DFT results

* reactant complex (RC) for the ligand-exchange reaction TiH3Cl + BH3 → TiH4 + BH2Cl in the gas phase, spin singlet: ωB97X-D3(BJ) Mayer bond order of the extra hydrogen–boron bond connecting the two reactant fragments 0.67, Hirshfeld fragment charge (first reactant) 0.09 e